Simulation summary

HSE06 predicts that Ta5CoSi2 (P-4m2) has a density of states within about 0.2 eV of the Fermi energy of 0.486 states/eV per atom, a G_VRH of 75.38 GPa, a VRH Young's modulus of 202.3 GPa, a stiffness matrix element C11 of 384.6 GPa, a stiffness matrix element C12 of 123.4 GPa and a stiffness matrix element C13 of 111.3 GPa.
WC gives Pt2Cu2Zn (R-3m) a density of states within about 0.2 eV of the Fermi energy of 0.443 states/eV per atom.
PBEsol predicts that PtCu3 (Pmm2) (uniaxial strain ∥ [010]: -1%) has a density of states within about 0.2 eV of the Fermi energy of 0.351 states/eV per atom, an average electron speed at the Fermi level of 6.085 10⁵ m/s, a strain-induced change in total energy of 0.999 meV atom⁻¹ and a uniaxial stress (+ tensile, − compressive) of -2.508 GPa.
r2SCAN predicts that ordered Sn0.5Si3.5C (Cm) (under biaxial strain of +0.8% in the (001) plane) has a density of states within about 0.2 eV of the Fermi energy of 0.027 states/eV per atom, a strain-induced change in total energy of 1.568 meV atom⁻¹ and a mean in-plane stress σ∥ (positive = tensile) of 1.873 GPa.
r2SCAN predicts that Al3Mo2Cu (P4/mmm) (+1% biaxial strain in the (001) plane) has a density of states within about 0.2 eV of the Fermi energy of 0.513 states/eV per atom, a strain-induced change in total energy of 2.436 meV atom⁻¹ and a mean in-plane stress σ∥ (positive = tensile) of 2.529 GPa.
BLYP gives Mo2Co (I4/mcm) a density of states within about 0.2 eV of the Fermi energy of 1.110 states/eV per atom.
OFR2 predicts that CdI2-type palladium ditelluride (sheared by +2.25% between the [0001] and [1-100] axes) has a density of states within about 0.2 eV of the Fermi energy of 0.491 states/eV per atom, an average electron speed at the Fermi level of 6.140 10⁵ m/s, a strain-induced change in total energy of 0.809 meV atom⁻¹ and a shear stress of 0.454 GPa.
PBEsol gives Mn2FeCo (Amm2) (under biaxial strain of +0.5% in the (001) plane) a density of states within about 0.2 eV of the Fermi energy of 1.314 states/eV per atom, a strain-induced change in total energy of 0.919 meV atom⁻¹ and a mean in-plane stress σ∥ (positive = tensile) of 2.892 GPa.
PBEsol predicts that Ti2CoNiSi2 (R3m) (+3% biaxial strain in the (0001) plane) (remark: doubtful: the average over energy may be far from the value at the Fermi level itself, and can even change the other way) has a density of states within about 0.2 eV of the Fermi energy of 0.827 states/eV per atom.
HSE06 predicts that TaMoIr2Co4 (Amm2) (remark: doubtful: the cell isn't fully relaxed) has a density of states within about 0.2 eV of the Fermi energy of 0.297 states/eV per atom, a near-EF spin polarization of 21.90 % and a largest local spin magnetic moment μ_spin of 2.228 μB.
BEEF-vdW predicts that Co5Si (Cmmm) (cell parameters taken from Co5Ge) has a density of states within about 0.2 eV of the Fermi energy of 1.242 states/eV per atom, a near-EF spin polarization of -68.09 % and a largest local spin magnetic moment μ_spin of 1.528 μB.
r2SCAN gives Sc2Ni4AlSi3 (P-4m2) a density of states within about 0.2 eV of the Fermi energy of 0.545 states/eV per atom.
MGGAC predicts that Ti2TaCo (Ama2) has a density of states within about 0.2 eV of the Fermi energy of 1.095 states/eV per atom.
v2-sregTM predicts that HfZn3Ga3 (R-3m) has a density of states within about 0.2 eV of the Fermi energy of 0.275 states/eV per atom.
LAK predicts that Co2Sn (P63/mmc) (on the lattice of Co2Ge) has a density of states within about 0.2 eV of the Fermi energy of 0.870 states/eV per atom, a near-EF spin polarization of -47.87 % and a largest local spin magnetic moment μ_spin of 1.305 μB.
vdW-DF3-opt1 gives SnPtS3Te (P3m1) (uniaxial strain ∥ [11-20]: -0.8%) a density of states within about 0.2 eV of the Fermi energy of 0.270 states/eV per atom.
SOGGA11 predicts that L12 TiCo3 (Pm-3m) has a density of states within about 0.2 eV of the Fermi energy of 1.322 states/eV per atom, an average electron speed at the Fermi level of 2.125 10⁵ m/s, a near-EF spin polarization of -66.31 % and a largest local spin magnetic moment μ_spin of 1.068 μB.
rSCAN gives ScV2 (P6/mmm) a density of states within about 0.2 eV of the Fermi energy of 0.818 states/eV per atom and an average electron speed at the Fermi level of 3.177 10⁵ m/s.
PBEsol gives In3Ga2N2As3 (Cm) a density of states within about 0.2 eV of the Fermi energy of 0.096 states/eV per atom.
r2SCAN gives CdLaAu2Zn2 (P-3m1) a density of states within about 0.2 eV of the Fermi energy of 0.503 states/eV per atom, a G_VRH of 25.71 GPa, a VRH Young's modulus of 70.27 GPa, a VRH Poisson's ratio of 0.366, a vL (polycrystal) of 3.431 km/s and a polycrystalline shear wave velocity of 1.575 km/s.
LAK gives hexagonal close-packed tantalum a density of states within about 0.2 eV of the Fermi energy of 1.237 states/eV per atom.
BEEF-vdW gives Zr3Rh2PdAlIn2 (Amm2) (under biaxial strain of +2% in the (001) plane) a density of states within about 0.2 eV of the Fermi energy of 0.568 states/eV per atom.
WC predicts that LaCoSb2 (P4/nmm) has a density of states within about 0.2 eV of the Fermi energy of 0.600 states/eV per atom, a near-EF spin polarization of 10.64 % and a largest local spin magnetic moment μ_spin of 0.859 μB.
r2SCAN predicts that Sc2TiAs3 (I4/mmm) has a density of states within about 0.2 eV of the Fermi energy of 0.413 states/eV per atom.